First-principles data

AgAl3 [Pmmn] was studied in MS-B86bl, where its density of states within about 0.2 eV of the Fermi level equals 0.291 states/eV per atom.
Within PET-MAD-S 1.6 (machine-learned potential), 4H-Ge (+2% [0001] uniaxial strain) is found to have an energy relative to the unstrained cell of 3.469 meV/atom and a uniaxial stress, positive in tension of 2.353 GPa.
Sc3Hf3MnTeSe [P-6] (no spin) was studied in WC (remark: doubtful: it includes the strain energy of another functional's geometry), where its energy relative to the ferromagnetic start equals 17.87 meV per Mn atom.
Mg2ZrRu4Ge [P4/mmm] was studied in DFT (r2SCAN), where its density of states within about 0.2 eV of the Fermi level equals 0.903 states/eV per atom.
Ta12RhAuSb2 [Pmm2] ((001) in-plane biaxial strain of +1.6%, no out-of-plane cell relaxation) was studied in MS-B86bl, where its computed band gap equals 0.00 eV.
Within DD-PBE0, CsSrCO3F [P-6m2] is found to have a computed band gap of 8.17 eV.
SrOsFeO6 [P-31m] was studied in DFT-PBEsol (remark: not the ground state), where its energy of formation equals -1.57 eV per atom.
Within HSE06+D3, C6H2Cl2O4 [P21/c] is found to have a shortest distance from C to its first shell of neighbours of 1.225 Å and a longest distance from C to its first shell of neighbours of 1.504 Å.
Experiment gives unstrained CrSi2 (P6222) a smallest direct gap of 0.67 eV (optical absorption). Within GW (G0W0@PBE), C40 CrSi2 [P6222] (-1% [0001] uniaxial strain) is found to have a computed smallest direct gap of 0.663 eV.
Within SCAN, MnPt7Si2 [I4/mmm] is found to have a net moment of 0.45 μB per atom.
Sc5Pt4In [P4/mmm] was studied in r2SCAN+rVV10 (remark: doubtful), where its density of states within about 0.2 eV of the Fermi level equals 0.513 states/eV per atom.
Within PBEsol+DMFT, Mn2Pt [P-3m1] (at 20 GPa) is found to have a largest lasting moment of a d shell in the paramagnet of 3.310 μB and a largest instantaneous moment of a d shell of 3.516 μB.
Sc4PTeSeS [P2/m] was studied in DFT-PBEsol, where its density of states within about 0.2 eV of the Fermi level equals 0.448 states/eV per atom.
Cu2MnSnS4 [Aem2] was studied in SevenNet-l3i5 (machine-learned potential), where its shear modulus (Hill average) equals 15.30 GPa, its Young's modulus (Hill average) equals 42.54 GPa, its Poisson's ratio (Hill average) equals 0.390, its longitudinal speed of sound in a polycrystal equals 4.424 km/s, its transverse speed of sound in a polycrystal equals 1.881 km/s and its elastic Debye temperature equals 231.0 K.
Within DFT-PBEsol, ScMn2Sn2 [I4/mmm] (remark: not the ground state) is found to have a computed band gap of 0.00 eV.
Within DFT (r2SCAN), ZnMoCl6 [R-3] is found to have a net moment of 0.25 μB per atom.
C2N4O4Te3 [C2/c] (+1.2% [010] uniaxial strain) was studied in rVV10 (remark: doubtful: the cell isn't fully relaxed), where its computed smallest direct gap equals 0.476 eV.
Within DFT (r2SCAN), LiLuNiPb [F-43m] is found to have a volume of 17.2 Å³ per atom.
Within DFT-PBEsol, K2BaIrO4 [I-4m2] is found to have a largest spin moment on one atom of 1.553 μB.
Within DFT-PBEsol, Ca4TeSF4 [Cmmm] (+1.2% uniaxial strain along [010]) is found to have a volume of 17.9 Å³ per atom.
VPt4 [C2/m] was studied in hybrid DFT (HSE06) (remark: doubtful: it includes the strain energy of another functional's geometry), where its energy of formation equals -0.42 eV per atom.
MnFe3Co3Pt [P4mm] was studied in TM (remark: not the ground state; doubtful: it includes the strain energy of another functional's geometry), where its energy of formation equals -0.02 eV per atom.
Within AM05, Ba2TiSnO6 [Fm-3m] is found to have a volume of 13.5 Å³ per atom.
Within PET-OMat-S (machine-learned potential), Rh4IrPtAl6 [P4/mmm] is found to have an energy of formation of -1.03 eV per atom.